Computed values

compound  space group  case  functional  remark  result
B<sub>2</sub>NP  P3m1, no. 156  at 4 GPa  PBE+D3(BJ)  -  average volume per atom 9.2 Å³ per atom
MoC2  P6222  -  PET-OMat-S (machine-learned potential)  without LO-TO splitting  maximum zone-center phonon frequency (no LO-TO splitting) 689 cm-1
YNiBi  F-43m, no. 216  at the lattice parameters of YPdBi  PBE  without LO-TO splitting  maximum zone-center phonon frequency (no LO-TO splitting) 140 cm-1
zinc-blende SiSn  -  -  PBEsol  -  mass density 4.520 g/cc; mean nearest-neighbour (NN) spacing 2.597 angstrom; length of lattice vector a 5.997 angstrom; smallest separation between any tin atom and another atom 2.597 angstrom
Ca<sub>2</sub>Mn<sub>2</sub>N  P4/mmm, no. 123  +1% (001) biaxial strain, out-of-plane dimension fixed  PBEsol  doubtful: differences from other cells or methods may come from unequal k-meshes, smearings or other settings  maximum local spin moment 3.884 μ_B
CaPbZr<sub>2</sub>O<sub>6</sub>  P4/mmm, no. 123  -  SCAN  -  theoretical bandgap energy 3.17 eV
Mn<sub>6</sub>InSb  P-6m2, no. 187  magnetic moments reversed on every other (0001) plane  LDA  -  net spin moment 0.02 μB per atom
CuBiOTe  P4/nmm, no. 129  +1% (001) biaxial strain, out-of-plane dimension fixed  PET-OMat-S (machine-learned potential)  -  strain energy 1.998 meV/atom; average of the two in-plane principal stresses (tension taken as positive) 1.582 GPa
Cd4Zn4S7Se  P3m1  -  Stillinger-Weber (force field)  -  bulk modulus B<sub>0</sub> 75 GPa
GeSi7  P-4m2  -1% biaxial strain in the (001) plane  PET-MAD-S 1.6 (machine-learned potential)  -  strain energy 1.917 meV/atom; average of the two in-plane principal stresses (tension taken as positive) -1.518 GPa
KLiNb<sub>2</sub>Se<sub>4</sub>  P-3m1, no. 164  -  SevenNet-0 (machine-learned potential)  -  lowest q = 0 optical phonon frequency ν<sub>opt</sub> (minus sign if imaginary) 33.18 cm-1
GeO<sub>2</sub>  Pccn, no. 56  +4.5% (001) biaxial strain  PBE  -  hole effective mass (harmonic mean over directions) 2.549 m0; strain energy 22.87 meV/atom; average of the two in-plane principal stresses (tension taken as positive) 5.369 GPa
PbRu<sub>3</sub>O<sub>8</sub>  Cmmm, no. 65  -1.5% (001) biaxial strain  GFN1-xTB (tight binding)  -  strain energy 1.364 meV/atom; average of the two in-plane principal stresses (tension taken as positive) -2.147 GPa
NaAgIn2S4  C2/m  at 3 GPa  PBEsol  -  length of lattice vector a 14.43 angstrom; unit-cell parameter b 3.709 angstrom; unit cell dimension c 6.382 angstrom; mass density 5.266 g/cc; mean nearest-neighbour (NN) spacing 2.633 angstrom; minimum first-shell distance around Na 2.771 angstrom
hexagonal Mg<sub>2</sub>Ni  P6<sub>2</sub>22, no. 180  -3% [0001] uniaxial strain  LDA  -  average transverse strain 0.734 %
Sc<sub>2</sub>InN<sub>3</sub>  P-3m1, no. 164  -  PW91  -  single-crystal elastic constant C33 357.8 GPa; single-crystal elastic constant C44 89.50 GPa; ν<sub>H</sub> 0.243; polycrystalline longitudinal sound velocity 7.667 km/s; isotropic aggregate V<sub>S</sub> 4.468 km/s; Debye temperature (elastic) 643.0 K